When a Br atom (bonded to Si) of intact adsorbed SiBr4 on bare Ru(0001) (coverage 0.99 per nm²) is calculated with r2SCAN on r2SCAN+rVV10 geometries (remark: at best metastable, as a reacted form is lower; a charge-transfer final state, so the main line may lie higher), the net Bader charge of the core-ionized bromine atom, core-hole charge included is -0.05 e and the ΔN$_{Bader}$ of the adsorbate (core-hole state minus ground state, overestimates charge transfer) is 0.97.